DFT results

Task: estimate the RPA@r²SCAN result for zinc selenide (ZnSe) (sphalerite-type input structure).
Answer: total energy with respect to the NaCl-type structure -309.9 meV/atom